Computed values

GGA-PBEsol gives hexagonal Ni3Pd3GeSi2 (P-6, no. 174) (biaxially strained by +1.6% in the (0001) plane) an average DOS within approximately ±0.2 eV of the Fermi level of 0.241 states/eV per atom, an E_strain of 3.327 meV/atom and a mean biaxial stress (tension positive) of 2.539 GPa.
r2SCAN+rVV10 gives rhombohedral GeBi2SeTe3 (R3m, no. 160) (remark: doubtful) an average DOS within approximately ±0.2 eV of the Fermi level of 0.168 states/eV per atom.